First-principles data

According to r²SCAN, Bi-substituted m-phase Hf₀.₅Zr₀.₅O₂ (P21/c) with a Bi cation fraction of 18.8% and a compensating O-vacancy fraction of 4.69% (relaxed lattice parameters and positions (zero stress), one Hf₁₃Zr₁₃Bi₆O₆₁ SQS, no configurational averaging) (remark: not checked against measurements) has a ΔE relative to the polar Pca2_1 phase of 5.2 meV per formula unit. According to HSE, the Crᵢ defect in orthorhombic HfZrO₄ (space group Cmmm, No. 65) has a nearest-neighbour Cr–O distance, charge state +4 of 1.81 Å, a nearest-neighbour Cr–O distance, charge state +3 of 1.90 Å, a nearest-neighbour Cr–O distance, charge state +2 of 1.96 Å, a nearest-neighbour Cr–O distance, charge state +1 of 1.97 Å and a nearest-neighbour Cr–O distance, charge state 0 of 2.03 Å.